Computed values

the gas-phase reaction Ta(tBu)F4 → TaF4 + tBu was studied in a collision-limit estimate on ωB97M-V//PBE0-D3(BJ) (remark: not checked against measurements), where its log10 of the upper limit to the high-pressure-limit rate constant (s⁻¹) at 200 °C equals -7.5, its log10 of the upper limit to the high-pressure-limit rate constant (s⁻¹) at 300 °C equals -2.8 and its log10 of the upper limit to the high-pressure-limit rate constant (s⁻¹) at 400 °C equals 0.6.

Within a collision-limit estimate on PBE0-D3(BJ), the gas-phase reaction TaCl2(OH)3 → TaCl(OH)3 + Cl (remark: not checked against measurements) is found to have a log10 of the upper limit to the high-pressure-limit rate constant (s⁻¹) at 200 °C of -28.1, a log10 of the upper limit to the high-pressure-limit rate constant (s⁻¹) at 300 °C of -20.1 and a log10 of the upper limit to the high-pressure-limit rate constant (s⁻¹) at 400 °C of -14.5.

the gas-phase reaction GaMe2(StBu) → GaMe2 + StBu was studied in a collision-limit estimate on CCSD(T)//PBE0-D3(BJ) (remark: not checked against measurements), where its log10 of the upper limit to the high-pressure-limit rate constant (s⁻¹) at 200 °C equals -20.1, its log10 of the upper limit to the high-pressure-limit rate constant (s⁻¹) at 300 °C equals -13.2 and its log10 of the upper limit to the high-pressure-limit rate constant (s⁻¹) at 400 °C equals -8.4.

the gas-phase reaction SnCl3(OMe) → SnCl3 + OMe was studied in a collision-limit estimate on PBE0-D3(BJ) (remark: not checked against measurements), where its log10 of the upper limit to the high-pressure-limit rate constant (s⁻¹) at 200 °C equals -11.9, its log10 of the upper limit to the high-pressure-limit rate constant (s⁻¹) at 300 °C equals -6.5 and its log10 of the upper limit to the high-pressure-limit rate constant (s⁻¹) at 400 °C equals -2.8.

the gas-phase reaction AlMe2(dmae) → AlMe2 + dmae (dmae: 2-dimethylaminoethoxo) was studied in a collision-limit estimate on r²SCAN-D4//PBE0-D3(BJ) (remark: not checked against measurements), where its log10 of the upper limit to the high-pressure-limit rate constant (s⁻¹) at 200 °C equals -37.1, its log10 of the upper limit to the high-pressure-limit rate constant (s⁻¹) at 300 °C equals -27.0 and its log10 of the upper limit to the high-pressure-limit rate constant (s⁻¹) at 400 °C equals -20.0.

Within a collision-limit estimate on ωB97M-V//PBE0-D3(BJ), the gas-phase reaction BF → B + F (remark: not checked against measurements) is found to have a log10 of the upper limit to the high-pressure-limit rate constant (s⁻¹) at 200 °C of -68.3, a log10 of the upper limit to the high-pressure-limit rate constant (s⁻¹) at 300 °C of -53.6 and a log10 of the upper limit to the high-pressure-limit rate constant (s⁻¹) at 400 °C of -43.2.

the gas-phase reaction PBr → P + Br was studied in a collision-limit estimate on ωB97M(2)//PBE0-D3(BJ) (remark: not checked against measurements), where its log10 of the upper limit to the high-pressure-limit rate constant (s⁻¹) at 200 °C equals -14.1, its log10 of the upper limit to the high-pressure-limit rate constant (s⁻¹) at 300 °C equals -9.1 and its log10 of the upper limit to the high-pressure-limit rate constant (s⁻¹) at 400 °C equals -5.6.

Within a collision-limit estimate on PBE0-D3(BJ), the gas-phase reaction Co(vtms)(CO)2(NO) → Co(CO)2(NO) + SiMe3(vinyl) (vtms: vinyltrimethylsilane) (remark: not checked against measurements; the functionals disagree widely) is found to have a log10 of the upper limit to the high-pressure-limit rate constant (s⁻¹) at 200 °C of 7.7, a log10 of the upper limit to the high-pressure-limit rate constant (s⁻¹) at 300 °C of 9.9 and a log10 of the upper limit to the high-pressure-limit rate constant (s⁻¹) at 400 °C of 11.5.

the gas-phase reaction RhI → Rh + I was studied in a collision-limit estimate on PBE0-D3(BJ) (remark: not checked against measurements; spin-orbit coupling is treated only roughly; a ground state's spin is unsure), where its log10 of the upper limit to the high-pressure-limit rate constant (s⁻¹) at 200 °C equals -17.0, its log10 of the upper limit to the high-pressure-limit rate constant (s⁻¹) at 300 °C equals -11.5 and its log10 of the upper limit to the high-pressure-limit rate constant (s⁻¹) at 400 °C equals -7.6.

the gas-phase reaction Al(NMe2)3 → Al(NMe2)2 + NMe2 was studied in a collision-limit estimate on CCSD(T)//PBE0-D3(BJ) (remark: not checked against measurements), where its log10 of the upper limit to the high-pressure-limit rate constant (s⁻¹) at 200 °C equals -22.4, its log10 of the upper limit to the high-pressure-limit rate constant (s⁻¹) at 300 °C equals -14.9 and its log10 of the upper limit to the high-pressure-limit rate constant (s⁻¹) at 400 °C equals -9.7.

the gas-phase reaction SnH3(iBu) → SnH3 + iBu was studied in a collision-limit estimate on ωB97M(2)//PBE0-D3(BJ) (remark: not checked against measurements), where its log10 of the upper limit to the high-pressure-limit rate constant (s⁻¹) at 200 °C equals -12.2, its log10 of the upper limit to the high-pressure-limit rate constant (s⁻¹) at 300 °C equals -6.8 and its log10 of the upper limit to the high-pressure-limit rate constant (s⁻¹) at 400 °C equals -3.0.

Within a collision-limit estimate on ωB97M(2)//PBE0-D3(BJ), the gas-phase reaction TiCp2(NH2)2 → TiCp2(NH2) + NH2 (remark: not checked against measurements) is found to have a log10 of the upper limit to the high-pressure-limit rate constant (s⁻¹) at 200 °C of -7.7, a log10 of the upper limit to the high-pressure-limit rate constant (s⁻¹) at 300 °C of -3.2 and a log10 of the upper limit to the high-pressure-limit rate constant (s⁻¹) at 400 °C of -0.1.

the gas-phase reaction [SnH2]2 → 2 SnH2 was studied in a collision-limit estimate on ωB97M-V//PBE0-D3(BJ) (remark: not checked against measurements), where its log10 of the upper limit to the high-pressure-limit rate constant (s⁻¹) at 200 °C equals 0.8, its log10 of the upper limit to the high-pressure-limit rate constant (s⁻¹) at 300 °C equals 3.6 and its log10 of the upper limit to the high-pressure-limit rate constant (s⁻¹) at 400 °C equals 5.6.

the gas-phase reaction Ni(CO)3(NH3) → Ni(CO)3 + NH3 was studied in a collision-limit estimate on ωB97M-V//PBE0-D3(BJ) (remark: not checked against measurements), where its log10 of the upper limit to the high-pressure-limit rate constant (s⁻¹) at 200 °C equals 11.3, its log10 of the upper limit to the high-pressure-limit rate constant (s⁻¹) at 300 °C equals 12.4 and its log10 of the upper limit to the high-pressure-limit rate constant (s⁻¹) at 400 °C equals 13.1.

the gas-phase reaction Mn(Me-amd)2 → Mn(Me-amd) + Me-amd (Me-amd: N,N'-dimethylacetamidinato) was studied in a collision-limit estimate on r²SCAN-D4//PBE0-D3(BJ) (remark: not checked against measurements), where its log10 of the upper limit to the high-pressure-limit rate constant (s⁻¹) at 200 °C equals -19.6, its log10 of the upper limit to the high-pressure-limit rate constant (s⁻¹) at 300 °C equals -12.7 and its log10 of the upper limit to the high-pressure-limit rate constant (s⁻¹) at 400 °C equals -7.9.

the gas-phase reaction BCl2(OEt) → BCl2 + OEt was studied in a collision-limit estimate on ωB97M(2)//PBE0-D3(BJ) (remark: not checked against measurements), where its log10 of the upper limit to the high-pressure-limit rate constant (s⁻¹) at 200 °C equals -43.4, its log10 of the upper limit to the high-pressure-limit rate constant (s⁻¹) at 300 °C equals -32.4 and its log10 of the upper limit to the high-pressure-limit rate constant (s⁻¹) at 400 °C equals -24.6.

Within a collision-limit estimate on ωB97M(2)//PBE0-D3(BJ), the gas-phase reaction RuO4 → RuO3 + O (remark: not checked against measurements) is found to have a log10 of the upper limit to the high-pressure-limit rate constant (s⁻¹) at 200 °C of -25.2, a log10 of the upper limit to the high-pressure-limit rate constant (s⁻¹) at 300 °C of -17.6 and a log10 of the upper limit to the high-pressure-limit rate constant (s⁻¹) at 400 °C of -12.3.

the gas-phase reaction NbF5(NHMe2) → NbF5 + HNMe2 was studied in a collision-limit estimate on r²SCAN-D4//PBE0-D3(BJ) (remark: not checked against measurements), where its log10 of the upper limit to the high-pressure-limit rate constant (s⁻¹) at 200 °C equals 4.2, its log10 of the upper limit to the high-pressure-limit rate constant (s⁻¹) at 300 °C equals 6.6 and its log10 of the upper limit to the high-pressure-limit rate constant (s⁻¹) at 400 °C equals 8.3.

the gas-phase reaction Y(allyl)3 → Y(allyl)2 + allyl was studied in a collision-limit estimate on r²SCAN-D4//PBE0-D3(BJ) (remark: not checked against measurements), where its log10 of the upper limit to the high-pressure-limit rate constant (s⁻¹) at 200 °C equals -12.2, its log10 of the upper limit to the high-pressure-limit rate constant (s⁻¹) at 300 °C equals -6.6 and its log10 of the upper limit to the high-pressure-limit rate constant (s⁻¹) at 400 °C equals -2.6.

Within a collision-limit estimate on PBE0-D3(BJ), the gas-phase reaction [AlCl2(NMe2)]2 → 2 AlCl2(NMe2) (remark: not checked against measurements) is found to have a log10 of the upper limit to the high-pressure-limit rate constant (s⁻¹) at 200 °C of -9.9, a log10 of the upper limit to the high-pressure-limit rate constant (s⁻¹) at 300 °C of -4.6 and a log10 of the upper limit to the high-pressure-limit rate constant (s⁻¹) at 400 °C of -1.0.

the gas-phase reaction Rh(CO)3(NO) → Rh(CO)3 + NO was studied in a collision-limit estimate on ωB97M-V//PBE0-D3(BJ) (remark: not checked against measurements; unsure, as CCSD(T) disagrees), where its log10 of the upper limit to the high-pressure-limit rate constant (s⁻¹) at 200 °C equals 6.9, its log10 of the upper limit to the high-pressure-limit rate constant (s⁻¹) at 300 °C equals 9.0 and its log10 of the upper limit to the high-pressure-limit rate constant (s⁻¹) at 400 °C equals 10.5.

the gas-phase reaction HfCp2(NH2)2 → HfCp2(NH2) + NH2 was studied in a collision-limit estimate on ωB97M(2)//PBE0-D3(BJ) (remark: not checked against measurements), where its log10 of the upper limit to the high-pressure-limit rate constant (s⁻¹) at 200 °C equals -22.2, its log10 of the upper limit to the high-pressure-limit rate constant (s⁻¹) at 300 °C equals -15.3 and its log10 of the upper limit to the high-pressure-limit rate constant (s⁻¹) at 400 °C equals -10.4.

the gas-phase reaction GaH2(NEtMe) → GaH(NEtMe) + H was studied in a collision-limit estimate on ωB97M-V//PBE0-D3(BJ) (remark: not checked against measurements), where its log10 of the upper limit to the high-pressure-limit rate constant (s⁻¹) at 200 °C equals -21.4, its log10 of the upper limit to the high-pressure-limit rate constant (s⁻¹) at 300 °C equals -14.8 and its log10 of the upper limit to the high-pressure-limit rate constant (s⁻¹) at 400 °C equals -10.1.

the gas-phase reaction ZnMe(iPr) → ZnMe + iPr was studied in a collision-limit estimate on CCSD(T)//PBE0-D3(BJ) (remark: not checked against measurements), where its log10 of the upper limit to the high-pressure-limit rate constant (s⁻¹) at 200 °C equals -12.1, its log10 of the upper limit to the high-pressure-limit rate constant (s⁻¹) at 300 °C equals -6.8 and its log10 of the upper limit to the high-pressure-limit rate constant (s⁻¹) at 400 °C equals -3.0.

the gas-phase reaction MoF3 → MoF2 + F was studied in a collision-limit estimate on r²SCAN-D4//PBE0-D3(BJ) (remark: not checked against measurements), where its log10 of the upper limit to the high-pressure-limit rate constant (s⁻¹) at 200 °C equals -41.4, its log10 of the upper limit to the high-pressure-limit rate constant (s⁻¹) at 300 °C equals -31.2 and its log10 of the upper limit to the high-pressure-limit rate constant (s⁻¹) at 400 °C equals -24.0.

Within a collision-limit estimate on PBE0-D3(BJ), the gas-phase reaction InH2Me → InH2 + Me (remark: not checked against measurements) is found to have a log10 of the upper limit to the high-pressure-limit rate constant (s⁻¹) at 200 °C of -11.4, a log10 of the upper limit to the high-pressure-limit rate constant (s⁻¹) at 300 °C of -6.4 and a log10 of the upper limit to the high-pressure-limit rate constant (s⁻¹) at 400 °C of -2.9.

Within a collision-limit estimate on CCSD(T)//PBE0-D3(BJ), the gas-phase reaction PtF4 → PtF3 + F (remark: not checked against measurements; spin-orbit coupling is treated only roughly; the program warned about an electronic state) is found to have a log10 of the upper limit to the high-pressure-limit rate constant (s⁻¹) at 200 °C of -9.2, a log10 of the upper limit to the high-pressure-limit rate constant (s⁻¹) at 300 °C of -4.5 and a log10 of the upper limit to the high-pressure-limit rate constant (s⁻¹) at 400 °C of -1.2.

Within a collision-limit estimate on ωB97M-V//PBE0-D3(BJ), the gas-phase reaction SeCl(NiPr2) → SeCl + NiPr2 (remark: not checked against measurements) is found to have a log10 of the upper limit to the high-pressure-limit rate constant (s⁻¹) at 200 °C of -5.7, a log10 of the upper limit to the high-pressure-limit rate constant (s⁻¹) at 300 °C of -1.4 and a log10 of the upper limit to the high-pressure-limit rate constant (s⁻¹) at 400 °C of 1.6.

the gas-phase reaction ScCp2(nPr) → ScCp2 + nPr was studied in a collision-limit estimate on CCSD(T)//PBE0-D3(BJ) (remark: not checked against measurements), where its log10 of the upper limit to the high-pressure-limit rate constant (s⁻¹) at 200 °C equals -8.4, its log10 of the upper limit to the high-pressure-limit rate constant (s⁻¹) at 300 °C equals -3.3 and its log10 of the upper limit to the high-pressure-limit rate constant (s⁻¹) at 400 °C equals 0.2.

Within a collision-limit estimate on CCSD(T)//PBE0-D3(BJ), the gas-phase reaction Fe(C6H6)(cod) → Fe(cod) + C6H6 (cod: 1,5-cyclooctadiene) (remark: not checked against measurements; a ground state's spin is unsure; a large T1 diagnostic) is found to have a log10 of the upper limit to the high-pressure-limit rate constant (s⁻¹) at 200 °C of -8.3, a log10 of the upper limit to the high-pressure-limit rate constant (s⁻¹) at 300 °C of -3.3 and a log10 of the upper limit to the high-pressure-limit rate constant (s⁻¹) at 400 °C of 0.2.

the gas-phase reaction Zn(CH2tBu)Cl → ZnCl + CH2tBu was studied in a collision-limit estimate on PBE0-D3(BJ) (remark: not checked against measurements), where its log10 of the upper limit to the high-pressure-limit rate constant (s⁻¹) at 200 °C equals -12.6, its log10 of the upper limit to the high-pressure-limit rate constant (s⁻¹) at 300 °C equals -7.0 and its log10 of the upper limit to the high-pressure-limit rate constant (s⁻¹) at 400 °C equals -3.1.

the gas-phase reaction SnF4(NHMe2) → SnF4 + HNMe2 was studied in a collision-limit estimate on r²SCAN-D4//PBE0-D3(BJ) (remark: not checked against measurements), where its log10 of the upper limit to the high-pressure-limit rate constant (s⁻¹) at 200 °C equals 2.5, its log10 of the upper limit to the high-pressure-limit rate constant (s⁻¹) at 300 °C equals 5.3 and its log10 of the upper limit to the high-pressure-limit rate constant (s⁻¹) at 400 °C equals 7.2.